Calculated properties

glassy InGaZnO4, O atom (bonded to 2 Ga and 1 Zn; to 1 In, 2 Ga and 1 Zn without the defect; 2.75 Å from the defect) at an O vacancy holding one H (charge -1; as H on metal; the missing O was bonded to 1 In, 1 Ga and 1 Zn; nearest metals Zn at 1.7 Å, In at 1.9 Å, Ga at 2.3 Å, Ga at 2.6 Å and Ga at 3.1 Å) by HSE06 on r2SCAN geometries (remark: such values missed their lab check; a learned potential made the glass; it may ionize in a larger cell; metals trap two of the electrons, and in HSE06 such forms are almost never as stable as charge +1) -> ¹⁷O NMR quadrupolar coupling parameter C_Q -3.98 MHz
clean Ir(111), Se atom (bonded to 2 H, and to Ir of the surface) of intact adsorbed H2Se, 0.98 nm⁻² coverage by r2SCAN ΔSCF on r2SCAN+rVV10 geometries (remark: not checked against measurements; at best metastable, as a reacted form is lower) -> EB(Se 3d5/2) + Φ(adsorbate-free surface) − EB(Se 3d5/2 of Se bonded to 2 H in gas-phase H2Se) -0.72 eV, selenium 3d5/2 chemical shift (initial-state part, relative to selenium bonded to 2 H in H2Se vapour, after adding the work function of the surface without adsorbates) 2.65 eV, final-state (FS) term of the Se 3d5/2 CLS (ref. Se bound to 2 H in H2Se gas, adsorbate-free surface WF added) -3.37 eV
monoclinic Ga2O3, fluorine–beryllium complex (F_{O}–Be_{Ga}), charge +1, spin 1/2, on the Ga site with 4 O at a mean 1.84 Å and the O site with 3 Ga at a mean 1.91 Å, about C1 symmetry, nucleus: O with 1 Be at 1.74 Å and 2 Ga at 1.93 to 2.13 Å, with the most spin by PBEsol on HSE06 geometries -> isotropic hyperfine parameter a for ¹⁷O -34.6 MHz, ¹⁷O dipolar hyperfine coupling T (A∥ = a_iso + 2T) -83.9 MHz, ¹⁷O NQCC -5.42 MHz, Voronoi spin population of the atom 0.548 electrons
amorphous oxide with a metal composition of In:Ga:Zn = 1:2:1, O atom (bonded to 1 In, 1 Ga and 1 Zn at 1.84 to 2.07 Å), no defects, quench #7 by r2SCAN (remark: such values missed their lab check; a learned potential made the glass) -> ¹⁷O NMR quadrupolar coupling parameter C_Q -3.81 MHz, η (EFG) 0.76
amorphous oxide with a metal composition of In:Ga:Zn = 1:3:2, Ga atom (bonded to 4 O; 3.67 Å from the defect) at an O vacancy with one H 3.8 Å away (charge -1; as H on metal; the missing O was bonded to 3 Ga; the metals nearest to the vacant site are Ga at 1.4 Å, In at 2.1 Å, Zn at 2.4 Å, Ga at 3.3 Å and Ga at 3.4 Å) by r2SCAN (remark: not checked against measurements; a learned potential made the glass; metals trap two of the electrons, and in HSE06 such forms are almost never as stable as charge +1; without the cell's charged background, about 0.2 eV higher per unit of positive charge; with the core hole its sign may differ) -> initial-state Ga 1s core-level binding energy shift relative to the Ga average in the defect-free film 0.18 eV, initial-state gallium 1s core-electron binding energy minus that of the same atom without the defect 0.12 eV
Co (P63/mmc), shear plane (11-22), shear direction [11-2-3], remaining stresses zero by PBEsol -> strain energy at 1.4% shear strain 0.9 meV/atom, strain energy at 3.5% shear strain 5.5 meV/atom, strain energy at 7% shear strain 21.3 meV/atom, strain energy at 8.8% shear strain 32.3 meV/atom, strain energy at 10.5% shear strain 44.6 meV/atom, strain energy at 11.2% shear strain 50.0 meV/atom
reaction Ru(CH2C(CH)CH2)(CO)3* → Ru(CO)3* + CH2C(CH)CH2* on Ru(0001) precovered with 12.6 O per nm², A = 1.59 nm² by RPBE//rev-vdW-DF2 (remark: the barrier may be too high, as the path starts above the reactants' lowest state; it binds differently on the clean surface; the clean surface's cell may differ in width; the clean surface's value is doubtful) -> TS energy shift, covered minus clean surface, gas-referenced 5.18 eV
clean, distorted cubic TaN(100) surface, Cl atom (bonded to Ta of the surface; one of 3 alike) of reacted PCl3 (split into P (on N and Ta) and 3 × Cl (on Ta)), 0.65 nm⁻² coverage by RPBE ΔSCF on r2SCAN+rVV10 geometries (remark: its lab check passed, but had no case like this; the thin slab distorts; the surface is metastable, as it has a lower form; the slab is probably too thin, so it may be 0.4 eV off; other products may be lower) -> Cl 2p3/2 binding energy (referenced to the Fermi level, calibrated to one measured line) 198.21 eV
Si-O bond-breaking step in wet etching of SiO2 (modeled by the Si(OSiH3)(OH)2-OH cluster) by liquid water, associative reaction in pure water with 3 more waters included explicitly by DLPNO-CCSD(T)/CBS//B3LYP-D4 plus ωB97M-V/SMD solvation (remark: this method missed its lab check; the change with temperature is unreliable) -> log10 of the pseudo-first-order Eyring rate constant per bond in s⁻¹ at 80 °C in pure water -2.8, log10 of the pseudo-first-order Eyring rate constant per bond in s⁻¹ at 160 °C in pure water -1.9
initially bare Mo(100), then modified (added Cl: 1.3 per nm²), recoil ejection of MoCl from the surface, kick along the outward normal to the group MoCl as a whole with ligands that it shared with its neighbours, which has 9 Mo-Mo and 1 Cl-Mo bonds to the surface and whose Mo lies 2.11 Å below the highest atom, 0.79 nm² cell at 0 K, one trajectory after a recoil of 8.232 eV by r2SCAN molecular dynamics -> atomic-sphere magnetic moment of the MoCl group at t = 171.19 fs 3.94 μB, atomic-sphere magnetic moment of the MoCl group at t = 220.31 fs 4.06 μB, atomic-sphere magnetic moment of the MoCl group at t = 287.29 fs 4.02 μB
wurtzite GaN (P63mc), Li on Ga's site next to Mn on Ga's site, charge +1, spin 1/2, about Cs symmetry, nucleus: Ga with 4 N at 1.92 to 1.96 Å, 6.12 Å from the atom with the most spin, mean of 2 alike by DD-PBE0 on HSE06 geometries (remark: the ground state is unsure; may not be the lowest state of this charge; may be spin-contaminated) -> nuclear quadrupole coupling constant (NQCC) of gallium-69 15.1 MHz, Voronoi spin population of the atom 0.005 electrons
β-Si3N4(0001) surface with 6.0 NH2 and 6.0 NH groups per nm², etch step (*N)2SiF2 + HF(g) + NH3(g) → (*N)SiF3 + *NH + NH3(g) (HF breaking the Si-N back bond, with NH3 as the proton's relay; once the site has reacted with 1 HF; the site also has a dative bond to *NH2), cell area 1.50 nm² by r2SCAN+rVV10 (remark: this method missed its lab check on barriers) -> E(TS) − E(adsorbed state) 1.47 eV, transition-state energy relative to the separated reactants 0.02 eV, reverse barrier from the adsorbed products 1.15 eV
α-Al2O3(0001), clean to start with, with oxygen replaced by 2 fluorine atoms at 5.1 per nm², recoil ejection of AlF from the surface, 16.07 eV recoil along the outward surface normal applied to AlF as a unit, bridging ligands included, 2 Al-O, 2 Al-F and 1 F-Al surface bonds, Al 1.70 Å beneath the topmost atom, 1.37 nm² supercell, T = 0 K, single MD trajectory, fragment taken as the kicked atoms with any ligands carried along, less any that detached by r2SCAN molecular dynamics -> Δz(t = 76.22 fs) of the outgoing fragment 3.51 angstrom, Δz(t = 92.31 fs) of the outgoing fragment 4.02 angstrom, Δz(t = 114.27 fs) of the outgoing fragment 4.53 angstrom, Δz(t = 153.56 fs) of the outgoing fragment 5.00 angstrom
SiH2I2* → SiH2I* + I* on Si-terminated C54-TiSi2(111) (8.8 preadsorbed Si/nm²), A = 1.36 nm² by harmonic transition-state theory on RPBE//rev-vdW-DF2 (remark: the reactant is unbound in this method, so this means little) -> log10(k1/s⁻¹), forward step, T = 200 °C 6.6, log10(k1/s⁻¹), forward step, T = 300 °C 7.6, log10(k1/s⁻¹), forward step, T = 400 °C 8.3
hydroxylated monoclinic HfO2 (-111) facet with 2.3 terminal OH and 2.3 μ-OH groups per nm², C atom (in C13H17HfO; bonded to 3 H and C; one of 2 alike) of the adsorbed product of the step O-H* + Hf(MeCp)2Me(OMe) → O-Hf(MeCp)2(OMe)* + CH4, 0.76 nm⁻² coverage by HSE06 ΔSCF on r2SCAN+rVV10 geometries (remark: not checked against measurements; the product may have lower forms) -> core-level C 1s binding-energy shift (relative to C bonded to 3 H and C in gaseous Hf(MeCp)2Me(OMe)) -0.21 eV
monoclinic ZrO2 (P21/c), nitrogen–lanthanum complex (N_{O}–La_{Zr}), charge +3, spin 1/2, on the O site with 3 Zr at a mean 2.09 Å, about C1 symmetry, nucleus: O with 1 N at 1.36 Å and 3 Zr at 2.30 to 2.36 Å, 1.36 Å from the atom with the most spin by HSE06 -> isotropic hyperfine parameter a for ¹⁷O -14.7 MHz, ¹⁷O dipolar hyperfine coupling T (A∥ = a_iso + 2T) -23.7 MHz, ¹⁷O NQCC -12.2 MHz, quadrupole asymmetry parameter 0.44, Voronoi spin population of the atom 0.123 electrons, local s-channel spin population (PAW-sphere projection) 0.002 electrons
V2N (P-31m), C trapped at a vacancy of V, C next to 6 V, host N displaced off the lattice sites by r2SCAN -> Bader charge on C -1.78 e, carbon atomic volume V from Bader partitioning 10.3 Å³
amorphous Si40O70 (SiOₓ, x = 1.75), reaction Si-O + H2 → Si-H + H-O of one molecule with one Si-O bond, one typical site, bond length 1.63 Å, attacked Si bound to 3 O and 1 Si, leaving O bound to 2 Si with a bond angle of 144° by r2SCAN+rVV10 (remark: this method missed its lab check on reaction energies; the glass is a bond-switching model) -> reaction energy ΔE referenced to the isolated molecule and the bare glass, negative if favorable 1.60 eV
cubic CaF2, oxygen-for-fluorine substitution (O_{F}), spin-polarized, total moment 1 μB at charge state 0 and 0 μB at charge state -1 by r2SCAN -> mass-weighted displacement ΔQ between charge states 0 and -1 3.00 amu^½ Å, peak atomic displacement for the 0/-1 charge-state pair 0.23 angstrom
Me-amd adsorbed on Si-terminated NiSi2(111) precovered with 15.6 Si per nm², 1.15 nm² cell, Me-amd: N,N'-dimethylacetamidinate by optB88-vdW//rev-vdW-DF2 (remark: the same calculation in rev-vdW-DF2 missed its lab check on clean surfaces; the surface itself rearranges; the layer rearranges into a lower form than its reference) -> energy of formation from CH4(g), NH3(g) and H2(g) 2.41 eV
amorphous SiO2 surface with 4.1 fluorine atoms per square nanometer, etch step (*O)SiF3 + CHF3(g) → *OCHF2 + SiF4(g) (CHF3 breaking the last Si-O back bond; once the site has reacted with 2 HF), Si site, reactant r(Si-F) = 1.56, 1.57, 1.57 Å and r(Si-O) = 1.60 Å, rupture of the 1.60 Å bond, A_cell = 1.45 nm² by transition-state theory on HSE06-D3(BJ)//r2SCAN+rVV10 (remark: r2SCAN+rVV10 missed its lab check on barriers; a lower path may exist; one patch of a glass that a learned potential made; one site of one small amorphous model; the surface is metastable, as it has a lower form) -> decadic logarithm of the barrier-crossing frequency per vacant site in s⁻¹ from the gas at 1 Torr and 25 °C -51.6, decadic logarithm of the barrier-crossing frequency per vacant site in s⁻¹ from the gas at 1 Torr and 250 °C -29.0, decadic logarithm of the barrier-crossing frequency per vacant site in s⁻¹ from the gas at 1 Torr and 600 °C -16.8, log10 of the rate constant in s⁻¹ for passage from the adsorbed state through the TS at 25 °C -44.8, log10 of the rate constant in s⁻¹ for passage from the adsorbed state through the TS at 250 °C -20.9, log10 of the rate constant in s⁻¹ for passage from the adsorbed state through the TS at 600 °C -8.1
HF2⁻-induced splitting of Si(OSiH3)F2-OSiH3 (SiO2 model cluster) at its Si–O bond under aqueous conditions, extra explicit waters: 4, etchant: 1 M, mechanism: associative by ωB97M-V/C-PCM//B3LYP-D4 (remark: this method missed its lab check; in ωB97M-V/SMD it lies below a neighboring minimum, so is no barrier from that side) -> activation free energy from the separated reactants to the first transition state (Si–F bond formation) at 25 °C 32.1 kJ/mol, Gibbs free energy change at 25 °C from the isolated reactants to the third transition state (transfer of hydrogen) -6.4 kJ/mol
a shorted capacitor of wurtzite Al0.67Sc0.33N (0001) between W(110) electrodes, 8 cation planes thick, ordered alloy with zigzag chains of the rarer cation, bcc W strained to fit the film, abrupt single-domain model, with 1 N added for each outermost cation at its top interface, polarized away from the top interface, at the interface that the polarization points away from by r2SCAN+rVV10 (remark: not checked against measurements; an electrode reconstructed) -> interfacial N–W contact density (N in the film, W in the electrode) 43.4 per nm², minimum d(N–W) across the interface (film N, electrode W) 1.85 angstrom, average contact length d_avg from nitrogen in the film to tungsten in the electrode 2.04 angstrom, interfacial Sc–W contact density (Sc in the film, W in the electrode) 6.0 per nm², minimum d(Sc–W) across the interface (film Sc, electrode W) 3.07 angstrom, average contact length d_avg from scandium in the film to tungsten in the electrode 3.28 angstrom
reaction Rh(acac)(cod)* → Rh(cod)* + acac* on Rh(211), acac: acetylacetonate, cod: 1,5-cyclooctadiene by rev-vdW-DF2 (remark: the barrier may be too low, as DFT didn't follow the whole path) -> stretched Rh-O bond length in the TS geometry (bond breaking) 3.16 angstrom, modulus of the imaginary harmonic frequency of the transition structure on a rigid slab 28 cm⁻¹, net Bader charge of the adsorbate at the transition state -0.60 e, zero-point vibrational energy correction to the forward reaction barrier 0.00 eV